Simulation summary

Hf2NiRuSb2 [I-42d, no. 122], (101)-oriented surface, outermost layer half a plane of HfSb, subsurface Ru, HfSb and Ni
functional: r²SCAN
E_surf: 1.95 J/m2

diamond-cubic Si, interstitial He (He_i) diffusion, neutral
functional: CCSD(T) embedded in RPA+
energy barrier for migration in three dimensions: 0.76 eV

CsRb2CdH5 [I4/mcm, no. 140], In replacing Cd (In_Cd)
functional: r²SCAN with HSE06 band edges
unpaired-spin count for q = +1: 0.00
unpaired-spin count for q = 0: 1
unpaired-spin count for q = -1: 0.00

BaSe2 [C2/c, no. 15], N replacing Se (N_Se)
functional: HSE
charge-state transition level (1+/0) referenced to the VBM: 0.83 eV
charge-state transition level (1+/0) under the CBM: 0.81 eV
charge-state transition level (0/1−) referenced to the VBM: 1.21 eV
charge-state transition level (0/1−) under the CBM: 0.43 eV

SnSe2 [R-3m, no. 166], (01-18)-oriented surface, outermost layer Se (out of SnSe2), subsurface SnSe (out of SnSe2) and SnSe2, from the bulk band edges
functional: r²SCAN+rVV10
ionization energy: 6.54 eV

2H-AlN, Ca replacing Al (Ca_Al)
functional: HSE
net spin moment at charge +1: 2 μB
net spin moment at charge 0: 1 μB
net spin moment at charge -1: 0 μB

Fe2TaS3 [P21/m, no. 11]
functional: r²SCAN+rVV10
monolayer WF: 4.95 eV
single-layer total magnetization: 4.95 μB per formula unit
vertical distance between the top and bottom atoms of a layer: 3.36 Å
bulk interlayer spacing: 6.01 Å
minimum interatomic separation between neighbouring layers: 3.48 Å

Ti2Ni2GaSb [I-42d, no. 122], O replacing Sb (O_Sb), at the allowed chemical potentials that minimize its formation energy
functional: r²SCAN with HSE06 band edges
charge-state +1 formation energy (EF at the VB maximum): 5.00 eV
charge-state -1 formation energy (EF at the VB maximum): 5.87 eV
charge-state -2 formation energy (EF at the VB maximum): 6.61 eV
charge-state -3 formation energy (EF at the VB maximum): 7.55 eV

Er5Mg24 [I-43m, no. 217], (100)-oriented surface, outermost layer 2 Mg, subsurface Er and, on the other side, outermost layer 4 Mg, subsurface 4 Mg and 2 Er
functional: r²SCAN
average surface formation energy: 0.94 J/m2
average of the principal surface stresses (mean of both faces, tension positive): 0.5 N/m

polar orthorhombic ZrO2, Si replacing O (Si_O), 4a position with (x, y, z) = (0.13, 0.43, 0.36)
functional: r²SCAN with HSE06 band edges
remark: further charges may be stable
zero-phonon line for hole capture in charge state +2: 3.16 eV
Franck–Condon shift for hole capture at charge +2: 1.07 eV
average phonon energy for hole capture in charge state +2: 58 meV
lower bound on the HR factor for hole capture at charge +2: 18.4
classical barrier ΔEb for non-radiative hole capture in the +2 charge state: 1.01 eV
PL peak position for radiative hole capture by the +2 charge state: 2.09 eV

HfAl4C4 [P-3m1, no. 164], dilute O replacing C (O_C)
functional: r²SCAN
solution energy at the solubility limit: -0.62 eV
solute-induced volume change: -4.3 Å³ per solute atom

PtSiSb [Pbca, no. 61], vacancy on the Pt sublattice (V_Pt), at the allowed chemical potentials that minimize its formation energy
functional: r²SCAN with HSE06 band edges
charge-state 0 formation energy (EF at the VB maximum): 2.82 eV
charge-state -1 formation energy (EF at the VB maximum): 3.23 eV
charge-state -2 formation energy (EF at the VB maximum): 3.77 eV

Zr2N2Se [P63/mmc], (10-12) surface, ending in Zr over N
functional: r²SCAN
Zr surface-atom displacement along the outward normal, referenced to the slab center: -0.24 Å

Hf2ZrPtAu2Al3 [Amm2, no. 38], (010)-oriented surface, outermost layer Hf, subsurface Au
functional: r²SCAN
work function φ: 3.68 eV

Al3O3N [Pnma, no. 62], (110)-oriented surface, outermost layer half a plane of Al, subsurface Al2O3N and Al
functional: r²SCAN
E_surf: 1.61 J/m2

FeB-type EuCu, (101)-oriented surface, outermost layer Eu, subsurface Eu and Cu
functional: r²SCAN
work function φ: 2.29 eV

Li3Ta12O31 [Pm, no. 6], (001)-oriented surface, outermost layer O, subsurface LiTaO2, TaO, O and O
functional: r²SCAN
work function φ: 4.37 eV

Al2Se3 [Cc, no. 9], Be replacing Al (Be_Al), 4a position with (x, y, z) = (0.16, 0.4, 0.49)
functional: HSE
remark: further charges may be stable
charge-state transition level (0/1−) referenced to the VBM: 0.48 eV
charge-state transition level (0/1−) under the CBM: 2.41 eV

In3AlSb4 [I-42m, no. 121], Sb-on-Al antisite (Sb_Al)
functional: r²SCAN+rVV10 with HSE06 band edges
unpaired-spin count for q = +2: 0.00
unpaired-spin count for q = +1: 1
unpaired-spin count for q = 0: 0.00

SrTeO3·H2O [P21/c], (110) surface, ending in Te over H, from the bulk band edges
functional: HSE
EA: 1.54 eV

ThCr2Si2-type BaCo2As2 [I4/mmm, no. 139], (101)-oriented surface, outermost layer half a plane of Ba, subsurface Co
functional: r²SCAN
on-site magnetic moment μ of the outermost Co atoms: 1.54 μB

GeSbTe3 [R-3, no. 148], (10-14)-oriented surface, outermost layer Te, subsurface Te, Sb and Ge, from the bulk band edges
functional: HSE
ionization energy: 4.92 eV

rutile HfO2 [P42/mnm, no. 136], Al replacing Hf (Al_Hf)
functional: DD-RSH-CAM
remark: further charges may be stable
charge-state transition level (1+/0) referenced to the VBM: 1.24 eV
charge-state transition level (1+/0) under the CBM: 5.62 eV
charge-state transition level (0/1−) referenced to the VBM: 1.68 eV
charge-state transition level (0/1−) under the CBM: 5.18 eV

BaAg2SnSe4 [I222, no. 23], vacancy on the Sn sublattice (V_Sn)
functional: r²SCAN+rVV10 with HSE06 band edges
charge-state transition level (0/1−) referenced to the VBM: 0.03 eV
charge-state transition level (0/1−) under the CBM: 0.83 eV
charge-state transition level (1−/2−) referenced to the VBM: 0.13 eV
charge-state transition level (1−/2−) under the CBM: 0.74 eV

orthorhombic LaGaO3, H interstitial defect (H_i)
functional: HSE
charge-state transition level (1+/1−) referenced to the VBM: 4.24 eV
charge-state transition level (1+/1−) under the CBM: 1.18 eV

Cu2CdGeTe3S [Cm], Co on Cu's site
functional: r²SCAN+rVV10 with HSE06 band edges
remark: further charges may be stable
luminescence band width at 300 K for capture of an electron by the defect with charge +1: 0.20 eV

Ba2AgSi3 [Fddd, no. 70], (010)-oriented surface, outermost layer half a plane of Ba, subsurface AgSi2
functional: r²SCAN
directionally averaged tensile surface stress: -0.1 N/m

Li3P7 [P212121, no. 19], S replacing P (S_P), 4a position with (x, y, z) = (0.03, 0.93, 0.23)
functional: r²SCAN with HSE06 band edges
remark: further charges may be stable
free-to-bound emission linewidth at 300 K (hole capture in charge state -1): 0.50 eV

LuCuS2 [P3m1, no. 156], (20-21)-oriented surface, outermost layer S, subsurface Cu, from the bulk band edges
functional: HSE
EA: 3.72 eV

pyrite-type PtP2 [Pa-3, no. 205], C replacing P (C_P)
functional: r²SCAN with HSE06 band edges
remark: further charges may be stable
charge-state transition level (1+/1−) referenced to the VBM: 0.07 eV
charge-state transition level (1+/1−) under the CBM: 1.61 eV

ScRh3Si7 [R-3c, no. 167], (11-23)-oriented surface, outermost layer Si, subsurface Sc
functional: r²SCAN
work function φ: 4.44 eV

YMg2Pd [Cmcm, no. 63], (100)-oriented surface, outermost layer YMg2Pd, subsurface YMg2Pd
functional: r²SCAN
Y surface-atom displacement along the outward normal, referenced to the slab center: -0.19 Å
Pd surface-atom displacement along the outward normal, referenced to the slab center: -0.17 Å
Mg surface-atom displacement along the outward normal, referenced to the slab center: 0.02 Å